With ωB97X-D3(BJ), we obtain for the oxidative addition Pt(CH3)2(CO)(g) + GeH4(g) → PtH(GeH3)(CH3)2(CO)(g) (remark: a species has a lower, rearranged form; the bond is only partly broken in the product) a Ge···H distance for the cleaved bond in the product of 1.74 Å, a BO_Mayer(Ge–H) of the broken bond in the product of 0.49, a length of the newly formed Pt–Ge bond in the product of 2.52 Å, a Mayer bond index for the Pt-Ge bond formed in the product of 0.54, a length of the newly formed Pt–H bond in the product of 1.68 Å and a Mayer bond index for the Pt-H bond formed in the product of 0.45.
Calculations on the second transition state in the aqueous cleavage of the Ge-H bond of GeH3-H by NH2O⁻ (3 further explicit waters, etchant at 1 mol/L, direct path with no adduct; at this point: H transfer) with B3LYP-D4/C-PCM yield a Ge–H distance to the leaving group of 5.747 Å and an imag. freq. (abs. value) of 1290 cm⁻¹.
With ωB97X-D3(BJ), we obtain for the gas-phase oxidative addition Pt(CH3)2(cod) + GeH4 → PtH(GeH3)(CH3)2(cod) (cod: 1,5-cyclooctadiene) (remark: the path may end in a higher isomer of the product) a Ge···H distance for the cleaved bond in the product of 4.05 Å, a BO_Mayer(Ge–H) of the broken bond in the product of 0.10, a length of the newly formed Pt–Ge bond in the product of 2.47 Å, a Mayer bond index for the Pt-Ge bond formed in the product of 0.78, a length of the newly formed Pt–H bond in the product of 1.62 Å and a Mayer bond index for the Pt-H bond formed in the product of 0.72.
Calculations on GeH2Cl2 + H2 → GeH3Cl + HCl (gas-phase protonolysis) with ωB97X-D3(BJ) yield a newly formed Ge–H bond distance in product 1 of 1.53 Å, a Mayer bond index for the Ge-H bond formed in the first product of 0.95, a Hirshfeld atomic charge of germanium in product 1 of 0.33 e, a new H–Cl bond length in the second product of 1.28 Å and a Mayer bond order (MBO) of the newly formed H–Cl bond in the second product of 0.99.
With ωB97X-D3(BJ), we obtain for the gas-phase oxidative addition Ru(tmm)(CO)2 + GeH4 → RuH(GeH3)(tmm)(CO)2 (tmm: trimethylenemethane) (remark: a species has a lower, rearranged form; the bond is only partly broken in the product) a Ge···H distance for the cleaved bond in the product of 1.80 Å, a BO_Mayer(Ge–H) of the broken bond in the product of 0.39, a length of the newly formed Ru–Ge bond in the product of 2.54 Å, a Mayer bond index for the Ru-Ge bond formed in the product of 0.58, a length of the newly formed Ru–H bond in the product of 1.65 Å and a Mayer bond index for the Ru-H bond formed in the product of 0.52.
With ωB97X-V, we obtain for an oxidative-addition intermediate for Ru(CO)3(g) + GeH4(g) → RuH(GeH3)(CO)3(g) (spin multiplicity 1, containing both the breaking and the forming bonds) a Ge–H distance (bond broken in the reaction) of 1.69 Å, a Ge–H Mayer BO (bond cleaved in the reaction) of 0.57, a separation of the ruthenium and germanium atoms between which the reaction forms a bond of 2.43 Å, a ruthenium-germanium bond order from Mayer analysis for the bond that the reaction forms of 0.56, a separation of the ruthenium and hydrogen atoms between which the reaction forms a bond of 1.84 Å and a ruthenium-hydrogen bond order from Mayer analysis for the bond that the reaction forms of 0.35.
With B3LYP-D4/C-PCM, we obtain for the transition state in the aqueous oxidation of the Ge-H bond of GeH3-H by H2O2 with F⁻ (3 further explicit waters, etchant at 1 mol/L, its parts already together, one-step oxidation; at this point: Ge-O forms, H-O forms, Ge-H breaks, O-O breaks and H transfer) a Ge–H distance to the leaving group of 1.594 Å, an imag. freq. (abs. value) of 708 cm⁻¹, a Ge···O distance for the bond being formed of 2.838 Å and a bond angle between the attacking and departing groups of 21 °.
With ωB97X-D3(BJ), we obtain for the gas-phase ligand-exchange reaction GeH2Cl2 + BH3 → GeH3Cl + BH2Cl a newly formed Ge–H bond distance in product 1 of 1.53 Å, a Mayer bond index for the Ge-H bond formed in the first product of 0.95 and a Hirshfeld atomic charge of germanium in product 1 of 0.33 e.